Computed values

V6PtSi (space group Pm-3, No. 200), (001) biaxial strain, ε = -1.5% / PBE / calculated band gap Eg: 0.00 eV
RuNbO4 (space group I-4m2, No. 119) / MACE-MPA-0 (machine-learned potential) / lowest ω_opt(Γ) (< 0 if imaginary): -67.14 cm⁻¹